Computed values

crystal & symmetry & method & shear modulus μ [GPa] & tensile modulus [GPa] & lab value \\
\hline
KCdP & #194 & r2SCAN & 22 & 55 & - \\
Zr2CS & R-3m & r2SCAN & 102 & 253 & - \\
KVN2 & R3 & r2SCAN & 20 & 53 & - \\
Pt13Te23 & #157 & r2SCAN+rVV10 & 36 & 91 & - \\
Mn2HfO7 & #205 & r2SCAN & 29 & 77 & - \\
TlIn7Te8Se4 & #1 & r2SCAN & 11 & 29 & - \\
NaLi2In4Rh5F30 & #147 & r2SCAN & 28 & 69 & - \\
Ho2Zn6Si3 & P-62m & r2SCAN & 62 & 154 & - \\
Ti8NbSi15O47N & #1 & r2SCAN & 66 & 165 & - \\
Ba3PdV4(PO4)8 & #12 & r2SCAN+U & 46 & 115 & - \\
Cs2ZnTe2 & #132 & PBEsol & 7 & 17 & - \\
WTeSe & #187 & r2SCAN+rVV10 & 36 & 85 & - \\
SmZrO2N & Pmn21 & r2SCAN & 96 & 247 & - \\
Ni3Si & #221 & r2SCAN & 117 & 303 & Young's modulus 139.3 GPa \\
NaTi5O4 & #194 & r2SCAN+rVV10 & 86 & 220 & - \\
In17PaMo2TcO36 & #1 & r2SCAN & 65 & 174 & - \\
AlSbO4 & #65 & r2SCAN & 135 & 337 & - \\
CuZn14Ga3Al6TaV7N32 & #1 & r2SCAN & 79 & 206 & - \\
GaBH4 & #216 & r2SCAN+rVV10 & 10 & 26 & - \\
KTaSi2O7 & P4/mbm & r2SCAN & 77 & 197 & - \\
NaBi2OS2Cl & P4/nmm & r2SCAN+rVV10 & 27 & 70 & - \\
Ni7Al2O10 & #51 & r2SCAN+U & 109 & 279 & - \\
SbB4As3O16 & #82 & r2SCAN & 39 & 95 & - \\
Gd2CrSiO8 & #119 & r2SCAN & 52 & 139 & - \\